Simulation summary

r²SCAN shifted to the HSE06 gap run on KAg2ZrF8 [P-1] finished: calculated blueshift of the absorption onset from the bandgap = 0.01 eV, photon energy hν at the 10 per micron onset of direct absorption = 1.24 eV, direct-transition absorption coefficient α(589 nm) = 3.3 per μm, limiting efficiency of a 0.5-micrometre-thick solar cell based on the direct absorption spectrum = 21.4 %
r²SCAN+rVV10 run on BaSrMnSe3 [Pnma] finished: hole effective mass along c = 3.0 m_0, a-axis hole mass mh,a = 5.0 m_0, hole eff. mass (b direction) = 9.6 m_0
DFT-r2SCAN run on CrZn5 [Cmmm] finished: formation energy per atom = 0.00 eV atom⁻¹
DFT-r2SCAN run on Ba2Rh2Sn [C2/c] finished: nearest-neighbour Rh–Rh distance = 2.71 angstrom, dNN(Rh–Sn) = 2.73 angstrom, dNN(Ba–Rh) = 3.27 angstrom
DFT-r2SCAN run on Tm3Ni13B2 [P6/mmm] finished: dNN(Ni–B) = 2.02 angstrom, nearest-neighbour Ni–Ni distance = 2.40 angstrom, dNN(Tm–B) = 2.81 angstrom, dNN(Tm–Ni) = 2.81 angstrom
DFT-r2SCAN run on AgAuO2 [Pmmm] finished: volume per atom = 15.2 Å³ per atom
r²SCAN+U run on YVF7 [P21/c] finished: dNN(V–F) = 1.79 angstrom, dNN(Y–F) = 2.15 angstrom
DFT-r2SCAN run on Sr3Ni2Cu2As4 [P-3m1] finished: mean Bader basin volume V_Bader of Sr = 18.7 Å^3, mean Bader basin volume V_Bader of Ni = 15.7 Å^3, mean Bader basin volume V_Bader of Cu = 17.6 Å^3, mean Bader basin volume V_Bader of As = 27.0 Å^3